Computed values

Formula  Case  Functional  Remark  Electric quadrupole coupling constant C_Q of the O-17 nucleus [MHz]  Quadrupolar asymmetry parameter η$_{Q}$
a-InGaZnO$_{4}$ (cooling rate 3 K/ps)  O atom (bonded to 3 In and 1 Zn at 2.01 to 2.18 Å), melt-quench model no. 1, without defects  r²SCAN  such values missed their lab check; a learned potential made the glass  -2.27  0.27